Within r2SCAN+rVV10, the reaction W-O + HCl → W-Cl + H-O of one molecule with one W-O bond in amorphous WO3 (at one 1.7 Å bond picked for a low transition state, with the attacked W bonded to 4 O, and the leaving O to 1 W, in the product) (remark: a learned potential made the glass; other bonds change too; its cells are open ones, with large voids; the molecule splits at another bond first; the attacked bond doesn't fully break) is found to have a Bader atomic charge Q of the attacked tungsten centre of 2.98 e, a Bader charge of the leaving oxygen of -1.11 e, a net Bader charge on the reacting molecule's Cl of -0.56 e and a q_Bader(transferred H) of 0.68 e.